First-principles data

Substitutional Mo on the Cu site in stannite Cu2CdSiTe4 (I-42m) (1/8 substitution) was studied in HSE06 (remark: doubtful), where its total magnetic moment per cell equals 3 Bohr magnetons.